DFT results

Calculations on UW2B6 [R-3m] with DFT-r2SCAN yield a formation energy of -0.49 eV/atom.

Calculations on CaAl3GeS5 [P-3m1] with DFT-r2SCAN yield a mass that the first step gives off as S of 36.2 %.

With r²SCAN+D4, we obtain for CON2S2 [C2/c] a volume of 16.6 Å³/atom.

Calculations on BaCaNH [P4/nmm] with DFT-HSE06 yield a computed band gap of 2.35 eV.

Calculations on LiY2CuSe4 [R3m] with DFT-r2SCAN yield a computed band gap of 1.47 eV.

Calculations on KFeCr2Te3 [P2_1/m] with DFT-PBE yield a net magnetic moment of 0.00 μB/atom.

Calculations on Ba2SrWO6 [R-3] with DFT-HSE06 yield a computed band gap of 4.47 eV.

Calculations on Tl5YS4 [P2/m] with DFT-HSE06 yield a computed band gap of 0.98 eV.

With DFT-r2SCAN, we obtain for Li4Pt5O12 [P-1] a net magnetic moment of 0.00 μB/atom.

Calculations on Sm4Sc22Au7 [R-3] with DFT-r2SCAN yield a density of 6.38 g/cm³, an energy above competing phases of 54 meV/atom and a states at Fermi level of 0.74 per eV per atom.

With PBE0, we obtain for half-Heusler titanium nickel tin a band gap by PBE0 of 1.25 eV.

With DFT-HSE06, we obtain for RbTlBi2O4 [P1] a computed least direct gap of 3.03 eV.